DFT results

## CdHgZn3Te5 in R3m
Stillinger-Weber (force field) results
remark: without LO-TO splitting
highest phonon wavenumber at q = 0 (without LO–TO splitting): 271 cm-1

## CuTaZn2 in P4/mmm
MACE-MPA-0 (machine-learned potential) results
remark: without LO-TO splitting
highest phonon wavenumber at q = 0 (without LO–TO splitting): 199 cm-1